bulk self-diffusion of iridium was studied in r2SCAN+rVV10 (remark: the same calculation in r2SCAN missed its lab check), where its E_f(V_Ir) equals 1.86 eV and its formation energy E_f of the Ir self-interstitial defect equals 9.79 eV.